rev-vdW-DF2 predicts that N2H4 adsorbed on Ir(111) already carrying 7.8 CO adsorbates per square nanometre (A = 1.03 nm²) (remark: the layer rearranges into a higher form than its reference, and a lower one may exist) has a minimum bond length from adsorbed-species nitrogen to surface iridium of 2.17 angstrom, a largest N-H bond length inside the adsorbate of 1.04 angstrom and a N–N bond distance in the adsorbate of 1.47 angstrom.